DFT results

Compound; Symmetry; Case; Theory; Remark; Result
monoclinic VHfS4; P2/m, #10; two-dimensional structure, 1L; LDA; doubtful; work function 5.79 eV
rhombohedral ordered In0.5Al0.5Sb(11-20) surface; R3m, #160; 9.1 Å thick layer; LDA; -; electron affinity 3.96 eV
orthorhombic B3P2N; Cmcm, #63; two-dimensional structure, 1L; rev-vdW-DF2; -; electron affinity 3.63 eV
Ge3Si3N8; C2; neutral Ge vacancy (site 1 of 2), 28-atom cell, from the pure elements; PBEsol; -; formation energy 8.65 eV
trigonal RuCu2Al6; P-3m1, #164; neutral vacancy on the Ru sublattice, 36 atoms/cell; r2SCAN; -; density of states within about 0.4 eV of the Fermi level 0.343 states/eV per atom
alpha-ThSi2-type LaSi2; I41/amd; (100) surface, 10.7 Å film; PBE; doubtful: it includes the strain energy of another functional's geometry; surface energy 1.01 J/m2
monoclinic Ga2AlN3; Cm, #8; Mg-on-Al substitution (site 2 of 2), 16.7% Mg doping; revPBE; doubtful; "net spin moment of the cell 0.093 μB; largest spin moment on one atom 0.006 μB"
rhombohedral PbCdSSe(11-20) surface; R3m, #160; 10.6 Å thick layer; BLYP; -; ionization potential 4.94 eV